Calculations on MoCl5 adsorbed on a full inhibitor layer of benzenethiol (bound by PhSH → C6H5* + S* + ½ H2; 2.0 per nm²) on clean molybdenum (110) surface (supercell area of 1.54 nm²) with r2SCAN+rVV10 yield a shortest distance from the molecule's Cl to the surface's Mo of 2.48 Å, a height of the precursor's Mo above the undisturbed layer's top heavy atom of 1.7 Å and a net Bader charge of the adsorbed molecule of -1.31 e.